{"compound": "TiNb5C5", "space_group": "C2/m", "method": "r2SCAN, for the best-conducting or the mean polarisation", "remark": "above a zero of ε1 at 0.93 eV that is too damped to count", "energy of the first plasmon for the polarisation of highest conductivity or averaged over polarisations [eV]": 22.80}
{"compound": "trigonal Cu2NaTe2", "space_group": "P-3m1", "system": "wavelength: 633, thickness: 10", "method": "r2SCAN, for the best-conducting or the mean polarisation", "energy of the first plasmon for the polarisation of highest conductivity or averaged over polarisations [eV]": 2.16}
{"compound": "Fe5Ga3", "space_group": "Cmmm", "method": "r2SCAN, for the best-conducting or the mean polarisation", "remark": "above a zero of ε1 at 4.29 eV that is too damped to count", "energy of the first plasmon for the polarisation of highest conductivity or averaged over polarisations [eV]": 17.44}
{"compound": "rhombohedral Fe7Mn6", "space_group": "R-3m", "method": "r2SCAN, for the best-conducting or the mean polarisation", "remark": "above a zero of ε1 at 0.50 eV that is too damped to count", "energy of the first plasmon for the polarisation of highest conductivity or averaged over polarisations [eV]": 10.06}
{"compound": "AlTi4N3", "space_group": "P63/mmc", "method": "r2SCAN+rVV10, for the best-conducting or the mean polarisation", "remark": "above a zero of ε1 at 1.25 eV that is too damped to count", "energy of the first plasmon for the polarisation of highest conductivity or averaged over polarisations [eV]": 13.62}
{"compound": "A15 V3Ge", "space_group": "Pm-3n", "system": "wavelength: 633, thickness: 10", "method": "PBEsol, for the best-conducting or the mean polarisation", "remark": "above a zero of ε1 at 0.74 eV that is too damped to count", "energy of the first plasmon for the polarisation of highest conductivity or averaged over polarisations [eV]": 19.88}
{"compound": "CsCl-type yttrium monosulfide", "method": "r2SCAN, for the best-conducting or the mean polarisation", "remark": "above a zero of ε1 at 1.85 eV that is too damped to count", "energy of the first plasmon for the polarisation of highest conductivity or averaged over polarisations [eV]": 18.00}
{"compound": "tetragonal InNd4Te3", "space_group": "I4/mmm", "method": "r2SCAN, for the best-conducting or the mean polarisation", "remark": "above a zero of ε1 at 0.71 eV that is too damped to count", "energy of the first plasmon for the polarisation of highest conductivity or averaged over polarisations [eV]": 13.76}
{"compound": "monoclinic PdTe5", "space_group": "P2/m", "method": "r2SCAN, for the best-conducting or the mean polarisation", "remark": "above a zero of ε1 at 6.33 eV that is too damped to count", "energy of the first plasmon for the polarisation of highest conductivity or averaged over polarisations [eV]": 17.76}
{"compound": "Ti5Si3C", "space_group": "P63/mcm", "method": "r2SCAN, for the best-conducting or the mean polarisation", "remark": "above a zero of ε1 at 0.95 eV that is too damped to count", "energy of the first plasmon for the polarisation of highest conductivity or averaged over polarisations [eV]": 17.81}
{"compound": "hexagonal CuInY", "space_group": "P-62m", "method": "r2SCAN+rVV10, for the best-conducting or the mean polarisation", "remark": "above a zero of ε1 at 1.25 eV that is too damped to count", "energy of the first plasmon for the polarisation of highest conductivity or averaged over polarisations [eV]": 13.13}
{"compound": "cubic Fe3Ir", "space_group": "Fm-3m", "method": "r2SCAN, for the best-conducting or the mean polarisation", "remark": "above a zero of ε1 at 2.76 eV that is too damped to count", "energy of the first plasmon for the polarisation of highest conductivity or averaged over polarisations [eV]": 15.97}